Computed values

Formula, Space group, Case, Theory, Result
trigonal Hf₂CN₄, P3̄m1, Ni at the Hf position, r²SCAN with HSE06 band edges, transition level below conduction band (-3/-4) 0.05 eV
half-Heusler NiScSb, F4̄3m, interstitial H, HSE06, transition level above valence band (+1/-1) 0.23 eV; transition level below conduction band (+1/-1) 0.16 eV
La2CoSn2, C2/m, -, r2SCAN, mean spins with what they induce (Co) 0.92 μB
trigonal MoW₃Te₆Se₂, P3m1, holes, HSE06 with spin–orbit coupling, "highest power factor over relaxation time (with a coefficient of at least 100 microvolt per K, 900 K) 8.8 ×10¹⁰ W/(m K² s)"
cubic intermetallic La₃Co₄Al₄, I4̄3m, -, r²SCAN with spin–orbit coupling, magnetic anisotropy constant 0.036 MJ/m³; magnetic anisotropy energy 0.012 meV per magnetic atom
trigonal bismuth indium sulfide Bi₄In₂S₉, P3̄c1, -, HSE06 with spin–orbit coupling, "undoped conductivity over relaxation time (c, 600 K) 0.00051 ×10¹⁸ per Ω m s; undoped conductivity over relaxation time (c, 900 K) 0.014 ×10¹⁸ per Ω m s"
tetragonal yttrium cobalt nickel phosphide Y₂Co₃NiP₄, P4̄m2, -, r²SCAN with spin–orbit coupling, magnetic anisotropy constant -0.016 MJ/m³; magnetic anisotropy energy -0.014 meV per magnetic atom
rhombohedral barium strontium bismuth oxide Ba₂SrBiO₆, R3̄, -, r2SCAN, spin wave stiffness 673 meV Å²; exchange stiffness 1.6 pJ/m